Calculated properties

orthorhombic Y₅Rh₄ [Pnma], (010) facet
functional: DFT-r2SCAN
remark: on (010), next to Rh and Y
activation barrier Ea for dissociative adsorption of N₂(g) calculated with the r2SCAN functional: 0.39 eV
Ea(N₂* dissociation, r2SCAN): 1.08 eV
ETS for N₂ dissociation in r2SCAN: 0.39 eV
EFS(N₂ dissociation, adjacent fragments, r²SCAN): -0.69 eV

orthorhombic LaSn [Pnma], (410) facet
functional: DFT-r2SCAN
remark: on (410), next to La
activation barrier Ea for dissociative adsorption of N₂(g) calculated with the r2SCAN functional: 0.31 eV

Zr4Ge3Si [Pmm2], (111) surface
functional: DFT-r2SCAN
remark: on the Zr2GeSi side of (111), next to Si and Zr
activation barrier Ea for dissociative adsorption of N₂(g) calculated with the r2SCAN functional: 0.49 eV
EFS(N₂ dissociation, adjacent fragments, r²SCAN): -1.53 eV

Pa2ZrN3 [P63/mmc], (10-10) surface
functional: DFT-r2SCAN
remark: on (10−10), with the saddle 3.22 eV below the gas
activation barrier Ea for dissociative adsorption of N₂(g) calculated with the r2SCAN functional: 0.00 eV

cubic CeIr₃B [Pm-3m], (100) facet
functional: DFT-r2SCAN
remark: on the CeIr side of (100), next to Ce and Ir
activation barrier Ea for dissociative adsorption of N₂(g) calculated with the r2SCAN functional: 0.04 eV
Ea(N₂* dissociation, r2SCAN): 1.34 eV
ETS for N₂ dissociation in r2SCAN: 0.04 eV
EFS(N₂ dissociation, adjacent fragments, r²SCAN): -1.50 eV

tetragonal Li₈Al [I4/mmm], (110) facet
functional: DFT-r2SCAN
remark: on (110), with the saddle 1.19 eV below the gas
activation barrier Ea for dissociative adsorption of N₂(g) calculated with the r2SCAN functional: 0.00 eV

monoclinic Ca₂Y₆Th₂Sc₂C₁₅ [P2/m], (001) facet
functional: DFT-r2SCAN
remark: on (001), with the saddle 0.74 eV below the gas
activation barrier Ea for dissociative adsorption of N₂(g) calculated with the r2SCAN functional: 0.00 eV

antiperovskite La₃InO, (100) facet
functional: DFT-r2SCAN
remark: on the La2O side of (100), with the saddle 1.49 eV below the gas
activation barrier Ea for dissociative adsorption of N₂(g) calculated with the r2SCAN functional: 0.00 eV